Within PBE, ordered Ba0.5Sr0.5FCl (space group Imma) is found to have an average distance d_avg from Sr to the 4 nearest atoms of 2.509 angstrom.